Crystal; Space group; Method; Remark; Formation energy per atom [eV atom⁻¹]
Ti2LaKO6; Amm2; DFT-LDA; doubtful: it includes the strain energy of another functional's geometry; -3.42